Simulation summary

[TM] BaRhNiGa2 (I-4m2): ΔHf = -0.44 eV per atom
[DFT-LDA] CaCuSn (P4/nmm): electronic density of states near the Fermi level (within about 0.2 eV) = 0.475 states/eV per atom
[GGA-PBEsol] monoclinic AlNbO4: Voigt–Reuss–Hill shear modulus = 78.30 GPa, E_VRH = 206.1 GPa, VRH Poisson's ratio = 0.316, isotropic aggregate VP = 8.197 km s⁻¹, speed of sound (shear waves, polycrystal) = 4.251 km s⁻¹
[GGA-PBEsol] RhCu2Al3 (Cmmm): ΔHf = -0.53 eV per atom
[PBEsol+U] rhombohedral Cd4ZnS4Se (#160): calculated minimum direct band gap = 1.044 eV
[r²SCAN+SOC] orthorhombic Ta3Ru (#71): calculated bandgap = 0.00 eV
[r²SCAN] trigonal In2GaAsSb2 (#156), biaxially strained by +1.5% in the (0001) plane: average volume per atom = 31.5 A^3/atom
[GGA-PBEsol] tetragonal GePtO4 (#109): lowest Γ-point phonon frequency excluding acoustic modes (imaginary reported as negative) = -32.49 cm^-1